First-principles data

| Compound | Case | Functional | Remark | (E_slab − N·E_bulk)/(2A), with E_bulk at the same strain as the slab [J m⁻²] | Relative energy (unstrained monoclinic P21/c bulk taken as zero) [meV per cation] | abs. face-to-face vacuum-level offset [eV] |
|---|---|---|---|---|---|---|
| slab model of the tetragonal Hf0.5Zr0.5O2 (100) surface (P42/nmc, free-standing, 8 cation layers) | indexed on a 3.6 × 3.6 × 5.2 Å cell, Hf and Zr in alternate planes, at -3% biaxial strain, bare | HSE06 on r²SCAN+rVV10 geometries | not checked against measurements; the film left that phase as it relaxed, and what it became depends on the search | 1.229 | 480.1 | 0.19 |